We ran DFT-r2SCAN on V2MoCr (space group Fm-3m) (+1.5% axial strain in the [110] direction) and found that its crystallographic density D_x is 7.810 g/cc, its average nearest-neighbor distance is 2.561 angstrom, its min. V–1NN distance is 2.559 angstrom and its longest V–X distance (X = first-shell neighbor) is 2.609 angstrom.
When CdZn2Se2Te (space group Cmc2_1) is calculated with DFT-r2SCAN, the crystallographic density D_x is 5.534 g/cc, the average nearest-neighbor distance is 2.526 angstrom, the a-axis lattice constant is 12.75 angstrom, the length of lattice vector b is 7.261 angstrom, the c-axis lattice parameter is 6.856 angstrom and the mean distance between the zinc site and the 4 closest atoms is 2.510 angstrom.
We ran DFT-r2SCAN on SnO2 (space group C2/m) and found that its crystallographic density D_x is 5.949 g/cc, its average nearest-neighbor distance is 1.988 angstrom, its a-axis lattice constant is 13.01 angstrom, its length of lattice vector b is 3.971 angstrom, its c-axis lattice parameter is 6.812 angstrom and its β angle of the conventional unit cell is 107.1 deg. Experimentally, SnO2 (cassiterite, P42/mnm) has a density of 7 g/cm³ (synthetic).
When KAgO2 (space group C2/c) is calculated with DFT-r2SCAN, the crystallographic density D_x is 3.780 g/cc, the average nearest-neighbor distance is 2.176 angstrom, the a-axis lattice constant is 6.751 angstrom, the length of lattice vector b is 8.515 angstrom, the c-axis lattice parameter is 5.793 angstrom and the β angle of the conventional unit cell is 109.2 deg.